{"compound": "Si–H oxidation in Si(SiH3)2(OH)–H (Si cluster model) by H2O2(aq)", "system": "3 extra explicit H2O, [etchant] = 1 M, multistep oxidation pathway", "method": "r2SCAN-D4/SMD//B3LYP-D4", "remark": "this method missed its lab check", "free energy of the adduct intermediate relative to the isolated reactants at 25 °C [kJ mol⁻¹]": 60.7, "ΔG(25 °C) for separated reactants → TS2 (Si–H and O–O cleavage with H–O formation and H transfer) [kJ mol⁻¹]": 71.3}